Computed values

Within r2SCAN ΔSCF, an In atom (neighbours O at 2.05, 2.10, 2.26 and 2.40 Å; H at 1.76 Å; nearest metal Zn at 3.13 Å; 1.76 Å from the defect) at interstitial H (charge -1; as H on metal; nearest metals In at 1.8 Å, Ga at 2.7 Å, Zn at 2.8 Å, Ga at 3.1 Å and In at 3.3 Å) in reduced-density amorphous InGaZnO4 (ρ = 4.75 g cm⁻³) (remark: not checked against measurements; a learned potential made the glass; usually not the lowest form at this charge; without the cell's charged background, about 0.2 eV higher per unit of positive charge) is found to have an EB(In 3d) − ⟨EB(In 3d, defect-free film)⟩ of 0.15 eV.